Calculated properties

## monoclinic ZrO2 in P21/c, C on O's site next to Sc on Zr's site, charge +1, spin 1, on the O site with 3 Zr at a mean 2.09 Å, about C1 symmetry, nucleus: Zr with 6 O at 2.04 to 2.33 Å and 1 C at 2.46 Å, 2.46 Å from the atom with the most spin
PBEsol on HSE06 geometries results
remark: the isotropic part lacks core polarization
⁹¹Zr dipolar hyperfine term T (A∥ = a_iso + 2T): -5.32 MHz

## ordered Hf0.5Zr0.5O2 in Pc, Al–H defect pair (Al(Zr)–H(i)), polar orthorhombic phase, Hf and Zr in alternate (001) planes, charge -1, spin 1/2, about C1 symmetry, nucleus: Zr with 7 O at 2.06 to 2.28 Å, 3.47 Å from the atom with the most spin
HSE results
remark: hardly checked against measurements for such a metal; this charge is never the stable one; the orbital term is left out, and may be large; the isotropic part lacks core polarization
⁹¹Zr dipolar hyperfine term T (A∥ = a_iso + 2T): -1.79 MHz